a 5-atom Sn cluster on Pt(111), lowest heaped or upright form
functional: r²SCAN+rVV10
remark: the program warned about an electronic state
min. d(Sn–Sn), intracluster: 2.91 Å
closest contact with a surface Pt atom: 2.54 Å
net Bader charge of the cluster: 2.73 e
sum of the Hirshfeld spin moments of the cluster atoms: 0.0 μB
cluster/support interaction energy with the isolated cluster kept at its adsorbed geometry (positive for attraction): 14.38 eV

2-atom Sn nanocluster on the Si(100)-(2×1) surface whose dimer atoms are each terminated by one H, energetically preferred 3D or upright adsorption geometry
functional: r²SCAN+rVV10
min. d(Sn–Sn), intracluster: 2.77 Å
closest contact with a surface H atom: 2.93 Å
net Bader charge of the cluster: 0.19 e
sum of the Hirshfeld spin moments of the cluster atoms: 1.7 μB
cluster/support interaction energy with the isolated cluster kept at its adsorbed geometry (positive for attraction): 0.58 eV